Simulation summary

Within PET-OMAD-S (machine-learned potential), Zn4Sn3SiP8 (C2) is found to have a bulk modulus of 74 GPa. Within PBEsol, Al2 Ni2 Zn1 (P4/mbm, no. 127) is found to have a bulk modulus of 144 GPa. As1 P3 (R3, no. 146) was studied in LDA, where its bulk modulus equals 48 GPa. Pt1 V11 (Immm, no. 71) was studied in MEAM (force field), where its bulk modulus equals 164 GPa. La6 Mg1 Sn1 (P4/mmm, no. 123) was studied in PET-OMat-S (machine-learned potential), where its bulk modulus equals 32 GPa. Within r²SCAN, Al1 Fe1 Mn1 Zn1 (Pmmm, no. 47) is found to have a bulk modulus of 115 GPa. Al2 As1 In6 N4 P3 (Cm, no. 8) was studied in PET-OMat-S (machine-learned potential), where its bulk modulus equals 63 GPa. AlSe (R-3m) was studied in rVV10 (remark: doubtful: it relaxed to a cell whose proportions differ from the given one's by over 8%), where its bulk modulus equals 31 GPa.